NH4CoPO4·H2O (Pmn21); r2SCAN+U+rVV10; largest spin magnetic moment in an atom-centered sphere 2.61 μB; splitting between spin-up and spin-down bands averaged over the top 1 eV of filled states 0.004 eV; average spin splitting in the lowest 1 eV of unoccupied states 0.00 eV; energy of the most stable non-altermagnetic spin configuration with respect to the most stable altermagnetic one 0.0 meV per magnetic atom
CaMgCdCl6 (P-31c); r2SCAN+rVV10; Mg–Cl nearest-neighbor distance 2.50 Å; Cd–Cl nearest-neighbor distance 2.62 Å; Ca–Cl nearest-neighbor distance 2.75 Å
Ca3Ga3Ge3O14 (P321); r²SCAN; resistivity–mean free path product along the worst axis 293 ×10⁻¹⁶ Ω m²; transport spin polarization Pt -100 %
BaLaMgSbO6 (F-43m); r²SCAN; D_calc 6.63 g/cm^3
C20H14CdO10 (P-1); r2SCAN+rVV10 shifted to the HSE06 gap; long-wavelength limit of the optical refractive index n∞ 1.86; ε∞ 3.47; refractive index at 589 nm 1.95; zero-frequency electronic birefringence Δn(0) 0.593; optical anisotropy Δn (589 nm) 0.737; νd 11
Ca3SmSb3 (Cc); r2SCAN+rVV10 (remark: 4f levels left out); theoretical bandgap 0.7 eV
MgTi23O40 (Cm); r2SCAN+U; hole mass 7° off the ab-plane normal 46 m0
BaCu(TeO3)2 (C2/c); r2SCAN+U; theoretical direct band gap 2.38 eV; bandgap calculated with spin–orbit coupling (SOC) 2.38 eV
BaZnF4 (I4/mcm); r²SCAN; electron DOS mass mde 0.59 m0; Nc at 300 K 1.1e+19 cm⁻³; splitting between the lowest and second-lowest conduction bands 2.12 eV; hole effective mass mh* 7.0 m0; hole DOS effective mass 18 m0; effective density of states for holes at T = 300 K 1.9e+21 cm⁻³
NaBe2AsH2 (P2_1/m); r²SCAN; E above hull 0.0 meV atom⁻¹; cohesive energy 3.03 eV atom⁻¹; D_calc 2.38 g/cm^3
La4CoSn (C2/m); r²SCAN; total ms (with SOC) 0.49 μB per formula unit
CaB2C2 (I4/mcm); r²SCAN; C11 441 GPa; C12 228 GPa; C13 16.9 GPa; C33 152 GPa; C44 59.7 GPa; C66 218 GPa
Li3La2AlSn4 (P-4m2); r²SCAN; La-site Vzz 4.61 ×10²¹ V/m²; lanthanum electric field gradient (EFG) asymmetry parameter 0.85; size of the La NMR quadrupolar coupling CQ 23.0 MHz; highest ν_NQR(La) 4.54 MHz; Al-site Vzz -0.19 ×10²¹ V/m²; aluminum electric field gradient (EFG) asymmetry parameter 0.00
BiCr2IrO8 (Cmmm); r2SCAN+U; theoretical bandgap 0.0 eV
HfZr2NiPd3As4 (Pm); r²SCAN; number of electrons in occupied 5d states per Hf atom 2.9; centroid of the occupied Hf 5d PDOS (EF = 0) -3.21 eV; number of electrons in occupied 4d states per Zr atom 3.1; centroid of the occupied Zr 4d PDOS (EF = 0) -2.98 eV; number of electrons in occupied 3d states per Ni atom 8.9; centroid of the occupied Ni 3d PDOS (EF = 0) -2.05 eV
Li2MgSnCl6 (R3); r2SCAN shifted to the HSE06 gap; refractive index at 589 nm (E ⊥ c) 1.94; refractive index n in the crystallographic c direction at λ = 589 nm 1.93